DFT results

RPBE//r2SCAN+rVV10 run on low-cristobalite SiO2(101) carrying 4.9 single (Q³) SiOH groups per 100 Å², reaction O-WCl5* + NH3 → O-WCl4(NH2)* + HCl (co-reactant's ligand exchange; following O-H* + WCl6 → O-WCl5* + HCl; the grafted W is bonded to one O of the surface), A_cell = 1.63 nm² (remark: r2SCAN+rVV10 missed its lab check on barriers) finished: activation barrier (largest rise from a minimum to a saddle) = 1.20 eV, transition-state energy (relative to the separated reactants) = 0.83 eV, reverse barrier (largest rise from a minimum to a saddle) = 0.75 eV
rev-vdW-DF2//r2SCAN+rVV10 run on H-terminated Ge(001)-(2×1) except at the reaction site, reaction GeH3SiH3(g) → GeH3* + SiH3* (dissociative adsorption) at the two atoms of one dimer (bare Ge and bare Ge), in-plane supercell area 2.56 nm² (remark: r2SCAN+rVV10 missed its lab check on barriers) finished: activation barrier (from the adsorbed state) = 0.54 eV, transition-state energy (relative to the separated reactants) = 0.04 eV, reverse barrier = 1.80 eV, overall barrier (largest rise from any state to a later one) = 0.54 eV